* zirconium carbide (Fm-3m), Ni diffusion by exchange with a vacancy, on C's site, paired with a vacancy of C: r2SCAN Q_B(Ni, TS) from Bader charge analysis -0.97 e, Ni magnetic moment at the saddle point 0 μB, defect relaxation volume in the saddle-point configuration 15.9 Å³, nearest nickel-carbon distance at the transition state 1.95 Å, nearest nickel-zirconium distance at the transition state 2.41 Å
* nickel interstitial in amorphous As2Se3, charge 0, mean over cells: r2SCAN (remark: a learned potential made the glass) Bader net charge q_B of Ni at the top of the migration barrier 0.26 e, transition-state total magnetic moment for migration 0.0 μB, Ni nearest-neighbor distance at the top of the migration barrier 2.23 Å, host strain energy at the saddle point of the hop 1.08 eV
* an extra Ni atom in amorphous Si4O5N2, charge +1, mean over cells' lowest sites: r2SCAN (remark: a learned potential made the glass) QTAIM charge of Ni 0.68 e, total spin magnetic moment 1 μB
* an extra Ni atom in amorphous La2Si2O7, charge +1, mean over cells' lowest sites: r2SCAN (remark: a learned potential made the glass) QTAIM charge of Ni 0.69 e, total spin magnetic moment 1 μB
* an extra Ni atom in hydrogenated amorphous silicon carbonitride (SiCN:H) with 21% H, charge +2, mean over cells' lowest sites: r2SCAN (remark: the glass is a bond-switching model; the guest binds to a flaw of the glass in some cells) QTAIM charge of Ni 0.21 e, total spin magnetic moment 0.0 μB
* amorphous SiOCN with 11% H and one added Ni atom, charge +1, mean over cells' lowest sites: r2SCAN (remark: the glass is a bond-switching model) QTAIM charge of Ni 0.69 e, total spin magnetic moment 1 μB
* nickel interstitial in amorphous MgSiO3, charge +3, mean over cells' lowest sites: r2SCAN (remark: a learned potential made the glass; charge or spin leaves the guest in some cells) QTAIM charge of Ni 1.36 e, total spin magnetic moment 1 μB
* nickel interstitial in amorphous AlN, charge +1, mean over cells: r2SCAN (remark: a learned potential made the glass) Bader charge of Ni in the initial state of the migration 0.28 e, total magnetic moment in the initial state of migration 1 μB, shortest interatomic distance to Ni in the initial state of migration 1.82 Å, strain energy of the glass in the initial state of migration 1.34 eV